Formula	Space group	System	Functional	Length of the most stretched Al–O bond at 10% tensile strain [angstrom]	Length of the most stretched Al–O bond at 10.8% tensile strain [angstrom]	Length of the most stretched Al–O bond at 12.5% tensile strain [angstrom]
Al2O3 (alumina)	R-3c, #167	corundum structure, uniaxial tension along [10-10], all other stress components relaxed	r2SCAN	2.189	2.242	2.355